Computed values

Within HISS, the (11-20) facet of CoCu2Ni3 [#156] (4.9 Å film) (remark: doubtful: it includes the strain energy of another functional's geometry) is found to have a surface energy σ of 1.41 J/m2.